First-principles data

According to HSEsol, RuRh (space group P4/mmm) has an electronic density of states near the Fermi level (within about 0.4 eV) of 0.798 states/eV per atom.